Computed values

According to rev-vdW-DF2, the reaction AlH(acac)* → Al(acac)* + H* on Al/Rh-terminated RhAl(110) (acac: acetylacetonate) (remark: this method missed its lab check; an earlier saddle may be higher) has an activation energy from the adsorbed reactant of 0.03 eV.
At the optB88-vdW//rev-vdW-DF2 level, the reaction CH3C(CH2)C(CH3)CH3* → dmbd* + H* on Ru(0001) (dmbd: 2,3-dimethylbutadiene) (remark: the same calculation in rev-vdW-DF2 missed its lab check) shows an activation energy from the adsorbed reactant of 0.38 eV.
According to r2SCAN+rVV10//rev-vdW-DF2, HCOOH* dissociation to COOH* + H* at the (321) surface of molybdenum (remark: the same calculation in rev-vdW-DF2 missed its lab check) has an activation energy from the adsorbed reactant of 0.30 eV and a saddle-point energy with respect to the gaseous reactant of -1.75 eV.
According to r2SCAN+rVV10//rev-vdW-DF2, CH3C(N)NH2* dissociation to CH3C(N)NH* + H* at the (0001) surface of cobalt (remark: the same calculation in rev-vdW-DF2 missed its lab check) has an activation energy from the adsorbed reactant of 1.09 eV.
According to optB88-vdW//rev-vdW-DF2, the reaction AlClF2(a) → AlClF(a) + F(a) on Al-terminated γ-TiAl(110) (remark: the same calculation in rev-vdW-DF2 missed its lab check) has an activation energy from the adsorbed reactant of 0.70 eV and a saddle-point energy with respect to the gaseous reactant of -1.53 eV.
At the RPBE//rev-vdW-DF2 level, the reaction Ru(EtCp)* → Ru(cyclo[C(CHCH3)CHCHCHCH])* + H* on Al-terminated RuAl(100) shows an activation energy from the adsorbed reactant of 1.30 eV.
At the rev-vdW-DF2 level, splitting of BHOC(CH3)(CHC(CH3)(O))* on Ni(111) into co-product adsorbates acetylacetonate (acac*) and BH* (acac: acetylacetonate) (remark: this method missed its lab check) shows an activation energy from the adsorbed reactant of 1.23 eV.
At the rev-vdW-DF2 level, the reaction Ti(CH3)2(Cp)* → Ti(CH3)(Cp)* + CH3* on Al-terminated Al3Ti(110) (remark: this method missed its lab check) shows an activation energy from the adsorbed reactant of 0.09 eV.
At the r2SCAN+rVV10//rev-vdW-DF2 level, the reaction [CH3][N]1[SiH]2[N]([CH3])[C]12[CH3]* → cyclo[C(CH3)(NCH3)N(CH3)SiH]* on Ir(111) (remark: the same calculation in rev-vdW-DF2 missed its lab check; a pose with a barely broken bond is lower; it probably has a faster way to split; further bonds break past the saddle; the top lies below the separated reactants or products) shows an activation energy from the adsorbed reactant of 0.35 eV.
At the optB88-vdW//rev-vdW-DF2 level, SiFI(ads) → SiF(ads) + I(ads) on Si-terminated tetragonal MoSi2(112) (remark: the same calculation in rev-vdW-DF2 missed its lab check) shows an activation energy from the adsorbed reactant of 0.08 eV.
According to rev-vdW-DF2, the reaction Ta((CH3)3CN)(N(CH3)2)3(NH3)* → Ta((CH3)3CN)(N(CH3)2)3(NH2)* + H* on N-terminated ε-TaN(10-11) (remark: this method missed its lab check; further bonds break past the saddle) has an activation energy from the adsorbed reactant of 0.40 eV.
According to rev-vdW-DF2, the surface reaction NH_ad → H_ad + N_ad on the mixed Ru–Si termination of RuSi(110) (structure type CsCl) (remark: this method missed its lab check) has an activation energy from the adsorbed reactant of 1.39 eV.